r²SCAN+rVV10 gives Ag<sub>2</sub>SO<sub>4</sub>(111)/rhombohedral CuAlO<sub>2</sub>(01-12) a work of interfacial separation of 1.07 J/m2, a closest atomic contact across the interface of 1.95 Å and a potential step due to the interface dipole of -0.81 eV.

r²SCAN with hybrid band edges predicts that amorphous Mg2Y2O5 on Ge (remark: a learned potential made the glass; this method failed its lab check) has a barrier height for electrons going from Ge to Mg<sub>2</sub>Y<sub>2</sub>O<sub>5</sub> of 2.555 eV and a barrier height for holes going from Ge to Mg<sub>2</sub>Y<sub>2</sub>O<sub>5</sub> of 2.498 eV.

r²SCAN+rVV10 with HSE06 band edges predicts that Cmcm TiSi2(010) on I41/a NbO2(101) (remark: this method failed a lab check: a barrier's change between two metals on one substrate) has a Schottky barrier height for electrons of 0.36 eV and a Schottky barrier height for holes of 1.16 eV.

r²SCAN+rVV10 gives the Pb-terminated PbTiO<sub>3</sub>(100)–Pd(001) interface an interfacial distance of 2.29 Å.

r²SCAN+rVV10 gives Si<sub>2</sub>CN<sub>4</sub>(100)/Ni(110) (remark: an idealized interface; this method failed its lab check) an inverse interface capacitance (electronic and ionic response) of -1.3 m²/F and a relaxed-ion EOT penalty of -0.5 Å.

DFT-r2SCAN gives ZrBi on GaN(0001) a γ<sub>int</sub> of 1.19 J/m2.

r²SCAN+rVV10 with HSE06 band edges gives the Pd(111)/single-layer MoSi<sub>2</sub>N<sub>4</sub> junction (remark: this method failed a lab check: a barrier's change between two contacts, against spectra) a Schottky barrier height for electrons of 0.711 eV and a Schottky barrier height for holes of 1.666 eV.

r²SCAN+rVV10 predicts that TiN(001) on OsO2(110) (rutile structure) (remark: this method failed its lab check) has a work of separation (WoS) of 3.07 J/m2 and a work of adhesion W<sub>ad</sub> (at most 2γ_metal) of 3.07 J/m2.